formula & system & method & remark & vacuum-level shift on going from the negatively to the positively polarised face [eV] \\
\hline
substrate-free HfO2 film with a thickness of 5 cation layers, cut parallel to the (111) plane of the polar Pca21 crystal & polar c axis, 1 O replaced by N on the positive surface and as many H⁺ adsorbed on the negative surface per 45 Å² cell & r²SCAN on r²SCAN+rVV10 geometries & not checked against measurements; sensitive to the arrangement of H & 0.37 \\
substrate-free Hf0.5Zr0.5O2 film with a thickness of 5 cation layers, cut parallel to the (111) plane of the polar Pca21 crystal & polarization along the c axis, alternating Hf/Zr layers, coverage of 1 HCl per 45 Å² on each surface & r²SCAN on r²SCAN+rVV10 geometries & not checked against measurements; sensitive to the arrangement of H & -1.60 \\
a free-standing (001) film of 6 cation layers cut from polar orthorhombic (Pca21) ZrO2 & polar axis c, with 1 × (O replaced by NH) on each face per 27 Å² cell, faces named by its polarization as cut & PBEsol on r²SCAN+rVV10 geometries & not checked against measurements; the film left that phase as it relaxed, and what it became depends on the search; sensitive to the arrangement of H & 0.00 \\